First-principles data

Li₂ZnSnSe₄ (Pc) by DFT-r2SCAN => ρ 4.29 g/cc, E_compound − E_competing phases -16 meV/atom, cohesive energy (E_coh) 3.20 eV per atom; vs measured: density 4.362 g/cm³ (monoclinic, calculated from X-ray cell)
ThFeNi₄ (Cmmm) by DFT-r2SCAN => ρ 10.22 g/cc, E_compound − E_competing phases -7 meV/atom, cohesive energy (E_coh) 5.19 eV per atom, N(E_F) 0.54 per eV per atom
ScOsBe₂B₂ (Cmmm), no spin by DFT-r2SCAN => ρ 7.17 g/cc, cohesive energy (E_coh) 5.65 eV per atom, N(E_F) 0.34 per eV per atom
La2Ta4O13 (I4/mmm) by DFT-r2SCAN => ρ 8.14 g/cc, E_compound − E_competing phases 102 meV/atom, cohesive energy (E_coh) 7.31 eV per atom
RbAg₂F₇ (C2/c) by DFT-r2SCAN => ρ 4.37 g/cc, E_compound − E_competing phases -8 meV/atom, cohesive energy (E_coh) 2.88 eV per atom
Cu₂GeSe₃ (Cm) by DFT-r2SCAN => ρ 5.55 g/cc, E_compound − E_competing phases 77 meV/atom, cohesive energy (E_coh) 3.44 eV per atom, N(E_F) 0.34 per eV per atom; vs measured: Cu2GeSe3 (Imm2): density 5.57 g/cm³
SeOBr₂ (P1̄) by PBE+D3 => ρ 3.58 g/cc; vs measured: SeOBr2 (phase not stated): density 3.38 g/cm³ (298 K)
Ni₂Pd₅Pt₅Si₆ (Amm2) by DFT-PBE => ρ 11.71 g/cc, E_compound − E_competing phases 13 meV/atom, cohesive energy (E_coh) 5.30 eV per atom, N(E_F) 0.21 per eV per atom
KNa3U4O12 (Im-3) by r2SCAN+U => ρ 7.14 g/cc, E_compound − E_competing phases 1 meV/atom
CoNiP (F4̄3m) by DFT-r2SCAN => ρ 7.18 g/cc, E_compound − E_competing phases -16 meV/atom, cohesive energy (E_coh) 4.76 eV per atom, N(E_F) 0.41 per eV per atom
SrCaSeS (P4mm) by DFT-r2SCAN => ρ 3.67 g/cc, E_compound − E_competing phases 52 meV/atom
Cs5BiTe (Pm) by DFT-PBE => ρ 3.19 g/cc, E_compound − E_competing phases 74 meV/atom, cohesive energy (E_coh) 1.79 eV per atom, N(E_F) 0.16 per eV per atom
ordered Sb₂Te₁.₅Se₁.₅ (R3m) by r2SCAN+rVV10 => ρ 6.12 g/cc, E_compound − E_competing phases 5 meV/atom, cohesive energy (E_coh) 2.89 eV per atom
Sr₇Ti₂O₆(P₂)(PO₄)₂ (C2/m), no spin by r2SCAN+U => ρ 3.92 g/cc
La5Te4I2 (R-3m) by vdW-DF3-opt2 => ρ 6.22 g/cc, E_compound − E_competing phases 8 meV/atom, N(E_F) 0.74 per eV per atom
Gd2CBr (P63/mmc) by DFT-r2SCAN => ρ 7.82 g/cc, E_compound − E_competing phases -48 meV/atom, cohesive energy (E_coh) 5.37 eV per atom, N(E_F) 0.25 per eV per atom